Computed values

[HSE06 with spin-orbit coupling where it matters, at 300 K] NdHfSbO6 (P312, No. 149) (remark: without spin-orbit coupling): m*_DOS,e (HSE06) = 0.48 m_e
[r2SCAN+rVV10] P4O3S6 (P21/m, No. 11): formation energy from the elements = -0.8 eV atom⁻¹
[the study of adsorption in HSE06 (starting from r2SCAN's structures)] Rh3B (Pnma, No. 62), (001) surface plane: HSE06-calculated hydrogen adsorption energy ΔE_H = -0.784 eV
[rev-vdW-DF2] TbSeBr (Pmmn, No. 59): volume per atom = 31 Å³ per atom